Simulation summary

A C atom (in C4H11OSi; bonded to 3 H and C) of reacted SiMe3(OEt) (split into C4H11OSi (on Ru) and CH3 (on Ru)) on bare Ru(0001) (coverage 0.99 per nm²) was studied in r2SCAN ΔSCF on r2SCAN+rVV10 geometries (remark: not checked against measurements; other products may be lower), where its initial-state part of the C 1s shift (relative to C bonded to 3 H and C in gaseous SiMe3(OEt), after adding the adsorbate-free surface's work function) equals 1.14 eV.
A C atom (bonded to 3 H and C) of intact adsorbed acetic acid on bare TiN(100) (coverage 0.86 per nm²) was studied in r2SCAN ΔSCF on r2SCAN+rVV10 geometries (remark: not checked against measurements), where its initial-state component of the C 1s binding-energy shift with respect to C bonded to 3 H and another C in the free AcOH molecule (vacuum-referenced by adding the adsorbate-free surface's work function) equals 0.19 eV.